Computed values

formula  system  method  remark  C_Q (e²qQ/h) of ¹⁷O [MHz]  EFG asymmetry parameter η
amorphous InGaZnO4 with a low mass density of 4.75 g cm⁻³  O atom (neighbours Ga at 1.81 Å (which has 3 O), Ga at 1.91 Å (4 O), In at 2.22 Å (5 O); 3.14 Å from the defect) at an O vacancy (charge +2; the missing O was bonded to 1 In and 1 Ga; nearest metals In at 2.4 Å, Ga at 2.5 Å, In at 3.0 Å, Ga at 3.3 Å and Zn at 3.3 Å)  HSE06 on r²SCAN geometries  such values missed their lab check; a learned potential made the glass; includes a lasting rearrangement of the glass  5.21  0.52